Simulation summary

At the LAK level, Hf2ZrVTiN5 (Imm2) (remark: doubtful: it includes the strain energy of another functional's geometry) shows a formation energy referenced to the Immm phases of Hf2Zr2TiN5 and Hf2V2TiN5 of 4.164 meV/atom.